First-principles data

| crystal | system | theory | remark | negative of the energy of occupied level 7 relative to vacuum, counted from the highest, degenerate levels grouped [eV] |
|---|---|---|---|---|
| gaseous CdI | name: cadmium monoiodide | G0W0@ωB97X-D3(BJ)//ωB97X-D3(BJ) | not checked against measurements | 20.5 |